DFT results

- Ti3WZn2 in P4/mmm: DFT-HSE06 formation enthalpy -0.13 eV per atom
- CdCu2O4 in I4_1/amd, tetragonal: r2SCAN+D4 atomic volume 12.0 Å³ per atom